When SrMgNi (space group Immm) is calculated with DFT (r2SCAN), the nearest-neighbour Ni–Ni distance is 2.23 Å, the nearest-neighbour Mg–Ni distance is 2.72 Å and the nearest-neighbour Sr–Ni distance is 3.09 Å.
We ran DFT (r2SCAN) on BaLaMnN4 (space group P21/m) and found that its nearest-neighbour Mn–N distance is 1.67 Å, its nearest-neighbour La–N distance is 2.49 Å and its nearest-neighbour Ba–N distance is 2.76 Å.
We ran DFT (r2SCAN) on Zr3CTe3 (space group P21/m) and found that its nearest-neighbour Zr–C distance is 2.29 Å and its nearest-neighbour Zr–Te distance is 2.83 Å.
We ran DFT (r2SCAN) on Ag2Au (space group Cmcm) and found that its nearest-neighbour Ag–Ag distance is 2.89 Å and its nearest-neighbour Ag–Au distance is 2.89 Å.
When CaAg2F12 (space group P-4m2) is calculated with r2SCAN+rVV10, the nearest-neighbour Ag–F distance is 1.87 Å and the nearest-neighbour Ca–F distance is 2.46 Å.
We ran DFT (r2SCAN) on GaNb4Se4S4 (space group F-43m) and found that its nearest-neighbour Ga–S distance is 2.34 Å and its nearest-neighbour Nb–Se distance is 2.52 Å.
When Tl3LaNp2Se6 (space group C2/m) is calculated with r2SCAN+rVV10, the nearest-neighbour Np–Se distance is 2.94 Å, the nearest-neighbour La–Se distance is 3.00 Å and the nearest-neighbour Tl–Se distance is 3.29 Å.
When La4Pd3Te8 (space group P-4m2) is calculated with r2SCAN+rVV10, the nearest-neighbour Pd–Te distance is 2.70 Å, the nearest-neighbour La–Pd distance is 3.22 Å and the nearest-neighbour Te–Te distance is 3.23 Å.
When Ta2Cr4Al3C3 (space group C2/c) is calculated with DFT (r2SCAN), the nearest-neighbour Cr–C distance is 1.96 Å, the nearest-neighbour Ta–C distance is 2.20 Å and the nearest-neighbour Al–Al distance is 2.56 Å.
When Ag3NbF8 (space group C222) is calculated with r2SCAN+rVV10, the nearest-neighbour Nb–F distance is 1.90 Å and the nearest-neighbour Ag–F distance is 2.09 Å.
We ran r2SCAN+rVV10 on KPb2YBr8 (space group P2/m) and found that its nearest-neighbour Y–Br distance is 2.79 Å, its nearest-neighbour Pb–Br distance is 2.94 Å and its nearest-neighbour K–Br distance is 3.16 Å.
We ran DFT (r2SCAN) on CsBa2ReO6 (space group R-3) and found that its nearest-neighbour Re–O distance is 1.88 Å, its nearest-neighbour Ba–O distance is 2.63 Å and its nearest-neighbour Cs–O distance is 2.93 Å.
When C10H13Cl3N4Ni (space group Cc) is calculated with r2SCAN+rVV10, the nearest-neighbour N–H distance is 1.01 Å, the nearest-neighbour C–H distance is 1.08 Å, the nearest-neighbour C–N distance is 1.33 Å, the nearest-neighbour Ni–N distance is 1.98 Å, the nearest-neighbour H–Cl distance is 2.17 Å and the nearest-neighbour Ni–Cl distance is 2.25 Å.
When MgPd2Ag (space group P4/mmm) is calculated with DFT (r2SCAN), the nearest-neighbour Mg–Pd distance is 2.77 Å and the nearest-neighbour Pd–Ag distance is 2.77 Å.
We ran DFT (r2SCAN) on Li3Ce2MnS6 (space group C2/m) and found that its nearest-neighbour Li–S distance is 2.63 Å, its nearest-neighbour Mn–S distance is 2.65 Å and its nearest-neighbour Ce–S distance is 2.76 Å.
We ran r2SCAN+rVV10 on Sr3PtBi2 (space group Pnma) and found that its nearest-neighbour Pt–Bi distance is 2.87 Å and its nearest-neighbour Sr–Pt distance is 3.17 Å.
When Cs2CoI5 (space group I4mm) is calculated with r2SCAN+U+rVV10, the nearest-neighbour Co–I distance is 2.68 Å and the nearest-neighbour Cs–I distance is 3.93 Å.
We ran r2SCAN+U+rVV10 on RbCdFe2Br8 (space group C2/m) and found that its nearest-neighbour Fe–Br distance is 2.36 Å, its nearest-neighbour Cd–Br distance is 2.74 Å and its nearest-neighbour Rb–Br distance is 3.44 Å.
When Hf4CoCuP2 (space group Pm) is calculated with DFT (r2SCAN), the nearest-neighbour Co–P distance is 2.31 Å, the nearest-neighbour Cu–P distance is 2.32 Å, the nearest-neighbour Hf–Co distance is 2.60 Å and the nearest-neighbour Hf–P distance is 2.64 Å.
When Cs5(AsO4)F2 (space group Amm2) is calculated with r2SCAN+rVV10, the nearest-neighbour As–O distance is 1.70 Å, the nearest-neighbour Cs–F distance is 2.89 Å and the nearest-neighbour Cs–O distance is 2.92 Å.
We ran DFT (r2SCAN) on Mg3Pt12Ga (space group P4/mmm) and found that its nearest-neighbour Pt–Ga distance is 2.76 Å, its nearest-neighbour Pt–Pt distance is 2.76 Å and its nearest-neighbour Mg–Pt distance is 2.77 Å.
We ran DFT (r2SCAN) on LaAlS3 (space group Pna21) and found that its nearest-neighbour Al–S distance is 2.18 Å and its nearest-neighbour La–S distance is 2.82 Å.
When LiSrEuPoO6 (space group Pc) is calculated with DFT (r2SCAN), the nearest-neighbour Po–O distance is 2.03 Å, the nearest-neighbour Li–O distance is 2.09 Å, the nearest-neighbour Eu–O distance is 2.30 Å and the nearest-neighbour Sr–O distance is 2.48 Å.
When LiVF4 (space group P2/c) is calculated with r2SCAN+U, the nearest-neighbour V–F distance is 1.87 Å and the nearest-neighbour Li–F distance is 1.99 Å.